When a pair made of a N monovacancy and substitutional C on the N site in cubic BN (charge -1, spin 1/2, about Cs symmetry, nucleus: B with 2 N at 1.53 to 1.54 Å and 1 C at 1.56 Å, 2.53 Å from the atom with the most spin) is calculated with PBEsol on HSE06 geometries, the isotropic ¹¹B hyperfine coupling constant is 75.6 MHz, the dipolar hyperfine coupling T of ¹¹B (A∥ = a$_{iso}$ + 2T) is 8.58 MHz, the e²qQ/h for ¹¹B is 2.17 MHz and the local spin population from Voronoi analysis is 0.134 electrons.